First-principles data

We ran RPBE//r²SCAN+rVV10 on the etch step CHF3(g) → CHF2 (on 1 Si) + F (on 1 Si) (CHF3 breaking its C-F bond) on clean Si(100) p(2×2) with asymmetric dimers (A = 1.18 nm² per surface cell) (remark: not checked against measurements; its electronic state is in doubt) and found that its reaction energy (from the separated reactants to the product, at the best site found) is -2.05 eV.

We ran r²SCAN-D4//ωB97X-D3(BJ) on electron-attachment-induced dissociation of gaseous PdO into Pd⁻ and a neutral oxygen atom (remark: not checked against measurements) and found that its thermochemical threshold energy at 0 K is 2.19 eV.

When the silver interstitial in bixbyite Y$_2$O$_3$ is calculated with DD-RSH-CAM (remark: a lower state may be missing; the carriers may be the host's own; a charge may not be stable; a further charge may be stable; this method missed its lab check), the highest stable charge is 3 e.

We ran DD-r²SCAN on the rhodium interstitial in wurtzite GaN (spin magnetic moments of 2 and 1 μB in charge states +1 and 0, respectively) and found that its transition level above valence band (+1/0) is 2.29 eV and its transition level below conduction band (+1/0) is 1.40 eV.

When the reaction [C6H5N]H* + RuCp2 → [C6H5N]Ru(C5H5)* + CpH (RuCp2 = bis(cyclopentadienyl)ruthenium) at a full inhibitor layer of aniline (bound by aniline → C6H6N* + ½ H2; 1.9 per nm²) on bare Ru(0001) (1.57 nm² cell, gas at 10 Pa) is calculated with transition-state theory on optB88-vdW//r²SCAN+rVV10 (remark: not checked against measurements; with estimated vibrations), the log10 of the rate constant of the reaction from the adsorbed state in s⁻¹ (250 °C) is -10.1.

When N on O's site in amorphous InGaZnO4 (cooled at 3 K/ps) (at an O site originally bonded to Ga at 1.82 Å, Zn at 1.91 Å, In at 2.07 Å, Fermi level at the conduction band minimum, against ½N2 and ½O2) is calculated with DD-PBE0 (remark: a learned potential made the glass; not checked against measurements, and a related check on crystals missed; a single hole may be bound too weakly; one site in one model), the formation energy (charge 0) is 4.36 eV.

When the reaction Si-O + HBr → Si-Br + H-O of one molecule with one Si-O bond in non-crystalline Si$_2$N$_2$O (single site chosen for a low-energy transition state: bond length 1.62 Å, Si under attack with 2 O and 2 N neighbors, departing O with 2 Si neighbors and a bond angle of 120°) is calculated with transition-state theory on r²SCAN+rVV10 (remark: not checked against measurements; a learned potential made the glass; rough, as the saddle's unstable mode wasn't resolved; the attacked bond doesn't fully break; a higher saddle may lie on the way; no tunnelling or back reaction), the log10 of the prefactor in s⁻¹ (including the zero-point term, 25 °C) is 12.2, the log10 of the rate constant in s⁻¹ (once the molecule is beside the bond, 400 °C) is 9.2, the log10 of the rate per bond in s⁻¹ (in equilibrium with the gas at 1 bar, 400 °C) is -2.3, the log10 of the prefactor in s⁻¹ (including the zero-point term, 400 °C) is 12.2, the log10 of the rate constant in s⁻¹ (once the molecule is beside the bond, 900 °C) is 10.5 and the log10 of the rate per bond in s⁻¹ (in equilibrium with the gas at 1 bar, 900 °C) is 0.7.

When the product complex of the gas-phase ligand exchange Ti(N(CH3)2)3Cp + AlH3 → TiH(N(CH3)2)2Cp + AlH2(N(CH3)2) (singlet) is calculated with ωB97X-D3(BJ), the Al-N distance (bond that the reaction forms) is 1.92 Å and the Al-N Mayer bond order (bond that the reaction forms) is 0.67.

When NiCp2 adsorbed on hydroxylated monoclinic ZrO2(-111), with 4.5 bridging OH per nm² (coverage 0.75 per nm², intact) is calculated with r²SCAN+rVV10 (remark: not checked against measurements), the adsorption energy (negative if bound) is -0.89 eV.

When an O atom (bonded to 1 In, 1 Ga and 1 Zn at 1.84 to 2.07 Å) in non-crystalline In–Ga–Zn oxide with [In]:[Ga]:[Zn] = 2:1:1 (sample 1, generated by quenching, no defect introduced) is calculated with r²SCAN with semicore states (remark: such values missed their lab check; a learned potential made the glass), the quadrupole coupling C_Q of ¹⁷O is 4.92 MHz.

We ran harmonic transition-state theory on rev-vdW-DF2 on the reaction Al(C2H5)(Cp)* → Al(C2H5)* + (Cp)* on Al/Co-terminated CoAl(110) (remark: this method missed its lab check on barriers) and found that its log10 of the forward rate constant in s⁻¹ (200 °C) is 8.6, its log10 of the forward rate constant in s⁻¹ (300 °C) is 9.5, its log10 of the forward rate constant in s⁻¹ (400 °C) is 10.1 and its log10 of the backward rate constant in s⁻¹ (300 °C, per site at unit coverages) is 10.1.

When a bilayer of WSSe (S-W-Se from the bottom) on MoSSe (Se-Mo-S from the bottom) in AbA AcA stacking (stacking sequence read from the bottom up, capital letters denote anions, lattice-matched by strain) is calculated with optB86b-vdW (remark: not checked against measurements), the electrostatic potential step (vacuum above minus below) is -3.8 mV.

When the gas-phase dissociative ionization e⁻ + EtSH → CH2SH⁺ + CH3 + 2 e⁻ (parent molecule: ethanethiol) is calculated with B2GP-PLYP-D3(BJ)//ωB97X-D3(BJ) (remark: not checked against measurements), the thermochemical threshold energy at 0 K is 10.97 eV.

When an aluminum monovacancy in cubic Mo$_3$Al (Pm$\bar{3}$n, cubic) is calculated with RPBE (remark: the same calculation in r2SCAN missed its lab check on diffusion in compounds), the migration barrier is 3.75 eV and the activation energy of diffusion, formation plus migration (stoichiometric crystal at 300 °C) is 6.67 eV.

We ran r²SCAN on r²SCAN+rVV10 geometries on a surface O atom (bonded to 3 Al; accepting an H bond from O; 2.9 Å below the adsorbate-free surface's top heavy atom) beside intact adsorbed pyrrole on amorphous Al2O3 with 7.2 OH per nm² (coverage 0.90 per nm²) (remark: one small patch, and a learned potential made the glass; the surface is metastable, as it has a lower form; a bond of the surface opens) and found that its Bader charge of O (ground state) is -1.62 e and its Bader charge of O (with the core hole, counting its charge) is -0.93 e.

When CH$_3$N(CH$_3$)NH adsorbed on the N/Ti-terminated TiN(100) surface is calculated with RPBE//rev-vdW-DF2 (remark: the same calculation in rev-vdW-DF2 missed its lab check), the formation energy (against CH4(g), NH3(g) and H2(g)) is 3.81 eV.